Computed values

Within r2SCAN, spinel CdRh2O4 (calculated at 300 K) is found to have a wavenumber below which modes carry 50% of the heat in a polycrystal with 100 nm grains of 125 cm^-1 and a wavenumber below which modes carry 90% of the heat in a polycrystal with 100 nm grains of 264 cm^-1.